First-principles data

Mo11 O48 Ti1 W12 in Cmmm by r2SCAN+U (remark: the magnetic order is undecided) -> magnetic moment 0.61 μ_B/atom
S4 Ta1 Zr1 in P2/m by rev-vdW-DF2 -> magnetic moment 0.00 μ_B/atom
indium tantalate in Pbcn by DFT (r2SCAN) -> magnetic moment 0.00 μ_B/atom
O13 Ti8 in R-3 by DFT (r2SCAN) -> magnetic moment 0.00 μ_B/atom